DFT results

Within HSE06 hybrid DFT, neutral Au_Nb in NbAuAl [#187] (36-atom cell) is found to have a density of states within about 0.4 eV of the Fermi level of 0.391 states/eV per atom.
A (110) film of Zr5NO2 (about 10 Å thick (on the ordered crystal's own axes)) was studied in DFT (PBEsol), where its lattice constant a equals 6.102 Å, its lattice constant b equals 8.269 Å, its mean distance to the nearest neighbour equals 2.159 Å and its height between the outermost atoms equals 8.810 Å.
Al₃B₂As₅ [#44] was studied in DFT (PBEsol), where its lowest optical phonon at the zone centre (negative if imaginary) equals 71.74 cm⁻¹.
Within GW (G0W0 from r2SCAN), In5GaP4Sb2 [Cm] is found to have a computed band gap of 0.48 eV.
Within DFT (PBEsol), CrIr₄Rh₂Pd [#115] (remark: doubtful) is found to have a net magnetic moment of 0.05 μB per atom.
Mg₂Rh₃Ge₂ [#166] was studied in DFT (PBEsol), where its volume equals 15.6 Å³ per atom.
CsRhSe₂ (112̄0) [#164] (11.6 Å film) was studied in r2SCAN meta-GGA, where its ionization potential equals 3.04 eV.
Within r2SCAN+SOC, NbMoN (110) [#129] (8.7 Å film) is found to have a density of states within about 0.2 eV of the Fermi level of 0.434 states/eV per atom.
Within DFT (PBEsol), the (11-20) surface of Fe4Ni3 [R3m] (3.7 Å film) is found to have a density of states within about 0.2 eV of the Fermi level of 1.087 states/eV per atom, a spin polarisation near the Fermi level of -60.98 % and a largest spin moment on one atom of 2.933 μB.
Neutral K_Na in CsKNaP [#164] (32-atom cell, from the pure elements) was studied in DFT (PBEsol), where its formation energy equals 0.38 eV.
Within SCAN+rVV10, neutral Va_O (site 4 of 8) in LaAlTa₂O₈ [#8] (48-atom cell, from the pure elements) (remark: doubtful: it includes the strain energy of another functional's geometry) is found to have a formation energy of 7.22 eV.
A neutral H interstitial in Zr5Ti3N4 [Pmm2] (36-atom cell) was studied in HSE06 hybrid DFT, where its density of states within about 0.4 eV of the Fermi level equals 0.364 states/eV per atom.
MgZn2Cd2HgTe6 [Cm] was studied in HSE06 hybrid DFT, where its computed band gap equals 1.56 eV.
B substituting for Ge (site 2 of 2) in Ge2Si3C3 [Pm] (1 in 8) was studied in DFT (PBEsol) (remark: doubtful), where its substitution energy equals -0.20 eV.
Neutral Va_Fe (4-fold site) in Fe₅Al₃B₂ [#127] (40-atom cell, from the pure elements) was studied in r2SCAN+rVV10 (remark: doubtful), where its formation energy equals 0.96 eV.
Within WC, Sr3CaAl8 [P3m1] is found to have a density of states within about 0.4 eV of the Fermi level of 0.497 states/eV per atom.